Crystal; Symmetry; System; Functional; Remark; Result
pristine (100) surface of TiN; -; "bis(cyclopentadienyl)dihydridomolybdenum adsorbed on a full inhibitor layer of bis(dimethylamino)dimethylsilane (bound by SiMe2(NMe2)2 → SiC4H12N* + C2H6N*; 1.1 per nm²), 1.78 nm² of surface per supercell"; optB88-vdW//r²SCAN+rVV10; "not checked against measurements; its electronic state is in doubt"; adsorption energy for molecular (undissociated) adsorption, negative if favourable -0.81 eV
cubic Ir (iridium); Fm-3m; free-standing (111) nanofilm (thickness 4 nm), number of atomic layers N = 18; RPBE on rescaled r²SCAN geometries; a lower magnetic state may have been missed; density of states at the Fermi level 1.06 states/(eV atom)
surface dissociation step H2(ad) → 2 H(ad) on ruthenium(10-15) with a pre-existing oxygen coverage of 11.8 atoms per nm²; -; slab area 1.35 × 10⁻¹⁴ cm² per cell; optB88-vdW//rev-vdW-DF2; "the same calculation in rev-vdW-DF2 missed its lab check on clean surfaces' barriers; the search may have missed a lower arrangement of the layer; no saddle, and the path may rise further; the top lies below the separated reactants or products"; "E_a along the proposed path (from the adsorbed reactant) 0.15 eV; proposed-path E_max relative to infinitely separated product adsorbates -0.07 eV; top of the proposed energy profile, with the gas-phase reactant as the zero of energy -0.10 eV"
bare amorphous InGaZnO4; -; N atom (bonded to 2 C and Zr) of intact adsorbed Zr(NMe2)4, coverage 0.86 per nm²; HSE06 ΔSCF on r²SCAN+rVV10 geometries; "its lab check passed, but had no case like this; one small patch, and a learned potential made the glass; partly dissociated, with a bond stretched by over 18%"; N 1s binding energy (referenced to the vacuum level of the adsorbate-free surface, calibrated to one measured line) 403.73 eV
boron-doped Al0.75Sc0.25N, hexagonal BN-like polymorph with planarity enforced, 8.33% cation-site doping; -; wz (0001) in-plane lattice, ε_∥ = +1%, 1 SQS, Al32Sc12B4N48; r²SCAN+rVV10; -; "average AIM (Bader) charge of Al 2.51 e; average AIM (Bader) charge of B 2.26 e; average AIM (Bader) charge of Sc 1.87 e; average AIM (Bader) charge of N -2.33 e"
2-atom Pt cluster on a free-standing MoS2 monolayer with 1/16 of the top-layer S atoms removed; -; most stable configuration found, no reaction with the surface; HSE06+D3(BJ)//r²SCAN+rVV10; "the same calculation in r2SCAN+rVV10 missed its lab check; each separated part has a vacancy of its own; a much lower form may have been missed; the flat form isn't level"; "cluster binding energy per atom vs. separated adatoms on the surface (positive = bound) -1.28 eV; adatom detachment energy (one atom, final state an isolated adatom) -2.56 eV"
SiMe3(NMe2) adsorbed on Ge(100)-(2×1), with one H on each dimer atom; -; adsorbed without dissociation, 0.78/nm²; r²SCAN+rVV10; -; "net Bader charge of the adsorbate 0.01 e; vacuum-level change caused by the adsorbate -0.22 eV"
loss of H⁺ from gas-phase GeHBr⁺ leaving neutral GeBr; -; -; ωB97M-V//ωB97X-D3(BJ); not checked against measurements; energy of dissociation at 0 K 7.01 eV
hydroxylated (-111) surface of monoclinic ZrO2, with 4.5 bridging OH groups per nm²; -; reaction O-H* + HfCpCl3 → O-Hf(C5H5)Cl2* + HCl (HfCpCl3 = trichloro(cyclopentadienyl)hafnium), lateral cell area 1.33 nm², under 10 Pa of gas; transition-state theory on r²SCAN+rVV10; "this method missed its lab check on sticking probabilities; a higher saddle may lie on the way; an unconfirmed saddle; an upper limit; includes a rearrangement of the surface; with estimated vibrations"; "log10 of the net rate per site in s⁻¹ at 150 °C, for this reaction in the absence of competing ones -6.4; log10 of the net rate per site in s⁻¹ at 250 °C, for this reaction in the absence of competing ones -2.8; log10 of the net rate per site in s⁻¹ at 350 °C, for this reaction in the absence of competing ones -0.4; log10 of the net rate per site in s⁻¹ at 450 °C, for this reaction in the absence of competing ones 1.4"
cyclo[CCH2CHCHCHCHCHCH] adsorbed on Si-terminated PtSi(011) (axes b < a < c); -; -; rev-vdW-DF2; this method missed its lab check; formation energy relative to CH4(g) and H2(g) 7.97 eV
the aqueous cleavage of the Si-Si bond of Si(SiH3)F2-SiH3 (a cluster model of silicon) by HF with acetic acid; -; 3 further explicit waters, etchant at 1 mol/L, its parts already together, associative path; LC-ωPBE-D3(BJ)/SMD//B3LYP-D4; "this method missed its lab check; the change with temperature is unreliable; rough, as its top isn't a saddle; B3LYP-D4 and ωB97M-V disagree, so the saddle may be misplaced"; log10 of the per-bond transition state theory rate in s⁻¹ at 80 °C with 1 M preformed etchant complex -2.0
tetragonal Al3Zr (zirconium trialuminide); I4/mmm; C interstitial, tetragonal D0₂₃ phase, Pearson symbol tI16; RPBE; not checked against measurements; "defect formation energy relative to the lowest-energy C site at the Al-rich limit where a native defect becomes spontaneous 0.03 eV; defect formation energy relative to the lowest-energy C site at the Zr-rich limit where a native defect becomes spontaneous 0.00 eV; formation energy above that of the most favorable C site, for chemical potentials at the middle of their allowed range 0.00 eV"
cubic GaAs (gallium monoarsenide); F-43m; Cu_Ga substitutional defect at a 30° Shockley partial with As core, Burgers vector 1/6⟨112⟩, line along ⟨110⟩, glide plane (111), core structure: glide set, with its core atoms paired along the line, one defect per 16.0 Å of line; HSE06 on r²SCAN geometries; the same calculation in r2SCAN missed its lab check in Si; dislocation binding energy of the defect with charge 0, positive if attractive 0.96 eV
thermal ALD of rhodium films on the Rh(111) substrate from the amidinate [Rh(Me-amd)(CO)2] with consecutive HI and H2 steps; -; doses: 10 Pa for 2 s then 100 Pa for 10 s then 100 Pa for 10 s, with 5 s purges, Me-amd: N,N'-dimethylacetamidinate; a mean-field microkinetic model on r²SCAN+rVV10//rev-vdW-DF2 (worse than guessing on published processes); "this model missed its lab check; the model has no sink for the precursor's carbon, so any that stays limits growth; the slab's lower magnetic state isn't used; self-limited growth"; net Rh deposition per ALD cycle at 300 °C 2.5 atoms/nm²
alpha-SnO; P4/nmm; Sr on Sn's site, with the pure elements as reservoirs; rev-vdW-DF2 with HSE06 band edges; "an unsure finite-size correction; not checked against measurements"; "formation energy with the Fermi level at midgap -2.70 eV; most stable charge state with the Fermi level at midgap 0.00 e"
non-crystalline Si3N4 with 4.3 surface NH2 and 4.3 surface NH per square nanometer; -; "RuO4 adsorbed on a full inhibitor layer of HCOOH (bound by HCOOH + NH2* → CHO2* + NH3; 4.3 per nm²), 1.16 nm² of surface per supercell"; optB88-vdW//r²SCAN+rVV10; "not checked against measurements; one patch of a glass that a learned potential made; the slab has a lower form"; adsorption energy for molecular (undissociated) adsorption, negative if favourable -0.60 eV